First-principles data

[HSE] Pca2₁ Hf₀.₇₅Zr₀.₂₅O₂ with 6.25% Gd on cation sites, compensated by vacancies on 1.56% of O sites, zero stress, one Hf₂₃Zr₇Gd₂O₆₃ special quasirandom structure (SQS) (remark: not checked against measurements): ⟨ε_∞⟩ = 4.43
[r²SCAN] La+P co-substituted Hf₀.₅Zr₀.₅O₂ with the tetragonal P42/nmc structure (cation-site fractions: 9.38% La, 9.38% P), zero stress, one Hf₁₃Zr₁₃La₃P₃O₆₄ special quasirandom structure (SQS) (remark: not checked against measurements; the tetragonal cell is distorted, and is tetragonal only on average): ⟨ε_∞⟩ = 4.61
[r²SCAN] O-deficient, Sc-doped monoclinic Hf₀.₂₅Zr₀.₇₅O₂ (P21/c), 12.5% of cation sites holding Sc and 3.12% of O sites empty for charge neutrality, zero stress, one Zr₂₁Hf₇Sc₄O₆₂ special quasirandom structure (SQS) (remark: not checked against measurements): ⟨ε_∞⟩ = 4.67
[GGA-PBEsol] monoclinic (P21/c) ZrO2 with Si on 3.12% of the cation sites and Ce on 3.12% of the cation sites, stress-free, one quasi-random Zr30SiCeO64 cell (remark: not checked against measurements): ⟨ε_∞⟩ = 5.29
[HSE] Ga+V co-substituted ZrO₂ with the tetragonal P42/nmc structure (cation-site fractions: 3.12% Ga, 3.12% V), zero stress, one Zr₃₀GaVO₆₄ special quasirandom structure (SQS) (remark: not checked against measurements): ⟨ε_∞⟩ = 4.74
[LDA] Hf₀.₅Zr₀.₅O₂:Sc,V (9.38 and 9.38 cat%, respectively) in the monoclinic P21/c phase, zero stress, one Hf₁₃Zr₁₃Sc₃V₃O₆₄ special quasirandom structure (SQS) (remark: not checked against measurements): ⟨ε_∞⟩ = 5.61
[r²SCAN] tetragonal (P42/nmc) HfO2 with Lu on 6.25% of the cation sites and compensating vacancies on 1.56% of the O sites, clamped to the polar phase's (111) plane at +2% biaxial strain, in its own lowest orientation, one quasi-random Hf30Lu2O63 cell (remark: not checked against measurements; the tetragonal cell is distorted, and is tetragonal only on average): ⟨ε_∞⟩ = 4.62
[GGA-PBEsol] polar o-Hf₀.₅Zr₀.₅O₂ co-doped on the cation sublattice with Ba (6.25%) and W (6.25%), zero stress, one Hf₁₄Zr₁₄Ba₂W₂O₆₄ special quasirandom structure (SQS) (remark: not checked against measurements): ⟨ε_∞⟩ = 5.46
[r²SCAN] polar orthorhombic ZrO₂ (Pca2₁) with C on 1.56% of anion sites, charge-compensated by vacancies on 1.56% of O sites, fully relaxed Zr₃₂CO₆₂ supercell (remark: not checked against measurements): ⟨ε_∞⟩ = 5.18